Calculated properties

matlockite-type lanthanum oxide chloride
functional: DFT-PBE
D$_{calc}$: 5.307 g/cc
average nearest-neighbor distance: 2.661 Å
unit-cell parameter a: 4.129 Å
c lattice constant: 6.985 Å
average of the 4 shortest interatomic distances from the La site: 2.394 Å
expt.: density 5.41 g/cm³, a = 4.109, c = 6.865 Å (PbFCl type)